Computed values

CaPb2Bi2 in Cmcm was studied in DFT (r2SCAN), where its volume equals 31.5 A^3/atom.